First-principles data

Task: estimate the r²SCAN result for Sr2In3 (Fdd2).
Answer: modulus of elasticity in shear 22 GPa and elastic modulus 54 GPa

Task: estimate the r²SCAN result for Cr₂Ta₂C₃ (C2/m).
Answer: ΔEf -0.40 eV per atom

Q: What does HSE06 give for BeSO4 (I-4)?
A: The calculated bandgap is 9.22 eV.

Q: What does r²SCAN give for ZnSc₄S₂ (I4/mmm)?
A: The modulus of elasticity in shear is 53 GPa and the elastic modulus is 132 GPa.

Q: What does r²SCAN give for the 10H-zinc sulfide (11-22) surface (P6₃mc)?
A: The E_surf is 0.70 J/m^2.

Task: estimate the PBEsol, for the best-conducting or the mean polarisation result for MoSc₂ (I4/mmm) (wavelength: 633, thickness: 10) (remark: above a zero of ε1 at 3.09 eV that is too damped to count).
Answer: energy ħω_pl of the lowest plasma resonance (highest-conductivity or mean polarisation) 11.53 eV

Q: What does r²SCAN give for Cu₆Sr₂P₅ (I4/mmm)?
A: The London penetration depth λL in the clean limit is 76 nm, the clean-limit coherence length (r2SCAN, with any SOC correction) is 3797 nm, the product λ⟨ω²⟩ of EPC constant and mean square phonon frequency in r2SCAN, with any SOC correction is 128 meV² and the r2SCAN logarithmically averaged phonon energy ħω_log, with the spin-orbit coupling correction if any is 11.4 meV.

Task: estimate the r²SCAN+rVV10 result for InSiSe₃ (R-3).
Answer: cell volume per atom 25.0 Å3/atom

Task: estimate the r²SCAN result for SmMn2 (Cmcm) (remark: 4f moments left out).
Answer: maximum local magnetic moment 3.87 μB, saturation magnetization 0.00 T, magnitude of the spin polarisation of the Fermi-level density of states 3 % and energy by which FM order is favored over the best competing order -233 meV per magnetic atom

Q: What does r²SCAN give for Zr₅Sc₂O₁₃ (P1)?
A: The D_calc is 5.46 g/cm^3, the decomposition energy ΔEd (compound minus competing phases) is 37 meV/atom and the E_coh per atom is 7.41 eV per atom.
In experiments on Zr5Sc2O13 (R-3), the density is 5420 kg/m³.

Q: What does r²SCAN give for the AlFe₃Nb₂ (11-22) surface (P6₃/mmc)?
A: The E_surf is 2.52 J/m^2.

Q: What does r²SCAN, from the Fermi surface give for Cu₄MgSc₃ (R-3m)?
A: The average Drude plasma frequency is 4.36 eV.